Calculated properties

r2SCAN+rVV10 on rev-vdW-DF2 geometries run on bare (100)-oriented copper surface, ordered monolayer of the thiol C8H18S (R-SH → RS* + ½ H2, R = octyl), 4.51 molecules per nm², 2 per cell (remark: not checked against measurements; without the metal adatoms that real thiolates bind) finished: reaction energy per molecule (from the uncoated surface and the gas, negative if favourable) = -2.30 eV
optB88-vdW on rev-vdW-DF2 geometries run on bare (0001)-oriented cobalt surface, ordered monolayer of the amine C8H19N (R-NH2 → RNH2*, R = octyl), 3.81 molecules per nm², 1 per cell (remark: not checked against measurements) finished: reaction energy per molecule (from the uncoated surface and the gas, negative if favourable) = -1.69 eV
optB88-vdW on rev-vdW-DF2 geometries run on bare (110)-oriented tungsten surface, ordered monolayer of the alcohol C8H18O (R-OH → RO* + ½ H2, R = octyl), 3.54 molecules per nm², 1 per cell (remark: not checked against measurements) finished: reaction energy per molecule (from the uncoated surface and the gas, negative if favourable) = -2.47 eV
optB88-vdW on rev-vdW-DF2 geometries run on clean α-Al2O3(0001) surface, ordered monolayer of the carboxylic acid C12H22O2 (R-COOH → RCOO* + H*, R = undec-10-enyl, H* on a surface anion), 2.56 molecules per nm², 1 per cell (remark: not checked against measurements) finished: reaction energy per molecule (from the uncoated surface and the gas, negative if favourable) = -3.44 eV
BEEF-vdW on rev-vdW-DF2 geometries run on adsorbate-free monoclinic HfO2(001) surface, ordered monolayer of the sulfonic acid C18H38O3S (R-SO3H → RSO3* + H*, R = octadecyl, H* on a surface anion), 2.53 molecules per nm², 2 per cell (remark: not checked against measurements; includes a rearrangement of the surface) finished: reaction energy per molecule (from the uncoated surface and the gas, negative if favourable) = -3.64 eV
BEEF-vdW on rev-vdW-DF2 geometries run on bare (110)-oriented molybdenum surface, ordered monolayer of the thiol C18H38S (R-SH → RS* + ½ H2, R = octadecyl), 4.77 molecules per nm², 1 per cell (remark: not checked against measurements) finished: reaction energy per molecule (from the uncoated surface and the gas, negative if favourable) = -3.30 eV, work function of the uncoated surface = 4.79 eV
optB88-vdW on rev-vdW-DF2 geometries run on bare Cu2O(111), ordered monolayer of the thiol C11H25NS (R-SH → RS* + H*, R = 11-aminoundecyl, H* on a surface anion), 3.23 molecules per nm², 1 per cell (remark: not checked against measurements; a non-stoichiometric surface may be more stable; includes a rearrangement of the surface) finished: reaction energy per molecule (from the uncoated surface and the gas, negative if favourable) = -3.00 eV
rev-vdW-DF2 run on bare (0001)-oriented ruthenium surface, ordered monolayer of the thiol C11H24S (R-SH → RS* + ½ H2, R = undecyl), 4.54 molecules per nm², 2 per cell (remark: not checked against measurements) finished: reaction energy per molecule (from the uncoated surface and the gas, negative if favourable) = -3.00 eV, reaction energy per area (from the uncoated surface and the gas, negative if favourable) = -13.6 eV/nm², work function of the uncoated surface = 5.34 eV